Computed values

Compound & Space group & Case & Method & Remark & Result \\
\hline
clean Ru(0001) & - & (benzene)(1,3-cyclohexadiene)ruthenium adsorbed, 1.01 nm² supercell & optB88-vdW//r2SCAN+rVV10 & not checked against measurements; crowded by its periodic images; the adsorbed molecule has a nearly broken bond & molecular adsorption energy (negative if bound) -3.23 eV \\
alpha-Al & - & diffusion of aluminum-site palladium via aluminum vacancies, path: the lowest for long-range travel & r2SCAN & a rival form or path lies close; the same calculation in PBEsol missed its lab check & ΔVm (> 0 if the migration barrier rises under compression) 4.7 Å3; dE_m/dε for in-plane biaxial strain, (111) plane (ε > 0 in tension, min. over orientations) -61 meV/%; dE_m/dε for in-plane biaxial strain, (111) plane (ε > 0 in tension, max. over orientations) -4 meV/%; (∂Em/∂ε)_min over orientations, uniaxial stress along [100], tension positive -50 meV/%; upper limit over orientations of the slope of hopping barrier versus tensile strain, uniaxial loading along [100] 11 meV/% \\
isolated neutral Se–Y diatomic system & - & lowest state found, head-on (180° c.m. scattering), c.m. energies & scalar-relativistic PBE0 & not checked against measurements & closest-approach distance at 1 eV 1.844 Å; closest-approach distance at 3 eV 1.783 Å; closest-approach distance at 10 eV 1.641 Å; closest-approach distance at 30 eV 1.424 Å; closest-approach distance at 100 eV 1.128 Å; closest-approach distance at 300 eV 0.863 Å \\
beta-Si3N4 & P63/m & C on Si's site next to O on N's site, charge -1, C1 symmetry, local vibrational mode: the 2nd highest of 2, mainly a stretch of Si-C, in a phonon gap & HSE06 at r2SCAN's lattice & its lab check passed, but had no case like this; may lie within the host's longitudinal optical band & harmonic vibrational frequency 763 1/cm \\
alpha-cristobalite SiO2 (101) surface, single silanol coverage 4.9 /nm² & - & reaction O-AlMe(OiPr)* + H → O-AlMe* + iPrOH (ligand's removal by a hydrogen atom; following O-H* + AlMe2(OiPr) → O-AlMe(OiPr)* + CH4; the grafted Al is bonded to one O and one OH of the surface), 1.63 nm² surface cell & rev-vdW-DF2//r2SCAN+rVV10 & not checked against measurements & reactant adsorption energy (negative if bound) -0.08 eV; E_rxn (separated products vs. separated reactants) 0.77 eV; pre-desorption reaction energy, from separated reactants to adsorbed products 0.13 eV; E_des of the gaseous product 0.64 eV \\
amorphous In-Ga-Zn oxide (In:Ga:Zn = 3:2:1) & - & 12 O atoms (those within 4 Å of the defect) at an O vacancy (charge 0; the missing O was bonded to 3 In and 1 Ga; nearest metals In at 1.4 Å, Ga at 2.1 Å, In at 2.3 Å, In at 2.6 Å and Zn at 3.3 Å) & r2SCAN & not checked against measurements; a learned potential made the glass; it may ionize in a larger cell & mean initial-state chemical shift in O 1s binding energy with respect to the same sites in the defect-free host 0.11 eV \\
monoclinic HfO2 & P21/c & As_Hf center, net spin moment: 0 μB for charge +1, 1 μB for charge 0 & HSE06 & one charge is never the lowest (negative U); such energies were too low in their lab check & vertical emission energy for radiative electron capture at charge state +1 0.72 eV; vertical defect-to-conduction-band transition energy, initial charge 0 4.94 eV \\
V_O with added H near the a-HfO2/a-In3GaZn2O8 interface & - & 0.8 angstroms inside the HfO2 (amorphous) from interface 1 & r2SCAN & one site in one model; the defect moves or rebonds away from this site; a lower structure may be missing; the passivant doesn't stay bonded at the defect; not checked against measurements & H binding energy relative to interstitial H 5.6 Å into a-HfO2, positive if bound, EF at the VBM of a-In3GaZn2O8 -0.18 eV; binding energy relative to interstitial H 5.6 Å into amorphous HfO2, bound positive, midgap Fermi level of amorphous In3GaZn2O8 -0.18 eV; binding energy relative to interstitial H 5.6 Å into amorphous HfO2, bound positive, Fermi level at the amorphous In3GaZn2O8 conduction band edge -0.18 eV \\
hydrogenated amorphous silicon carbonitride (SiCN:H) with 39% H (modelled as Si36N22C28H54) & - & reaction Si-CH3 + HBr → Si-Br + CH4 of one molecule with one Si-CH3 bond, at one 1.87 Å bond picked for a low product, with the attacked Si bonded to 2 N and 2 C, and the leaving C to 3 H and 1 Si at angles of 110°, 111° and 113° to the bond & r2SCAN on r2SCAN+rVV10 geometries & the same calculation in r2SCAN+rVV10 missed its lab check on reaction energies; the glass is a bond-switching model & ΔE_rxn (vs. free molecule + empty glass, by-product removed to the gas phase, negative = favourable) -1.33 eV \\
hexagonal MoSe2 (2H, P63/mmc) with 6.25% Cl occupancy of the Se site (2.0×10²¹ Cl atoms/cm³) & - & regular array of neutral impurities in a bulk layered crystal clamped at its undoped r2SCAN+rVV10 lattice & r2SCAN+rVV10 & not checked against measurements; rough, as the carriers share unlike valleys & mean Δa/a0 (free cell) -0.139 %; relative c-axis expansion expected on cell optimization -0.344 %; fractional change in lattice spacing normal to c if the supercell were relaxed -0.036 %; dopant-induced linear strain normalized to dopant density -0.69 Å3; calculated change in Eg due only to the lattice strain from the dopants -0.017 eV \\
rutile TiO2/SnO2 (100) superlattice & - & m = 1 and n = 3 cation layers, stress σ = 0, P2 & PBEsol & not checked against measurements & calculated energy band gap 1.66 eV \\
gas-phase reaction Sc(MeCp)3 → ScH(MeCp)2 + cyclo[C(CH2)CHCHCHCH] & - & - & ωB97M(2)//PBE0-D3(BJ) & not checked against measurements & reaction enthalpy at 298 K 234.5 kJ/mol \\